Computed values

- bare Cu(111) versus amorphous SiO2 with 4.1 OH per nm², initial uptake of HfCl4 after the inhibitor butyl(dimethylamino)dimethylsilane (100 Pa; a layer with a one-molecule gap in each cell wherever it stays), precursor at 10 Pa: transition-state theory on optB88-vdW//r2SCAN+rVV10 (no better than guessing on published processes) (remark: r2SCAN+rVV10 missed its lab check on sticking probabilities; first steps on ideal surfaces, not a film's selectivity; one patch of a glass that a learned potential made; the limits are for a further step that takes 1 s or no time; the slab has a lower form; this approach missed its lab check on selectivity; uptake on Cu(111) is rough; uptake on SiO2 may be too high) lower estimate of log10 of the relative uptake rate, Cu(111) vs. SiO2, at T = 150 °C -8.0, lower estimate of log10 of the relative uptake rate, Cu(111) vs. SiO2, at T = 250 °C -9.4, lower estimate of log10 of the relative uptake rate, Cu(111) vs. SiO2, at T = 350 °C -10.0, upper limit of log10 of the uptake rate on Cu(111) over that on SiO2 at 150 °C 0.0, upper limit of log10 of the uptake rate on Cu(111) over that on SiO2 at 250 °C 0.2, upper limit of log10 of the uptake rate on Cu(111) over that on SiO2 at 350 °C 0.6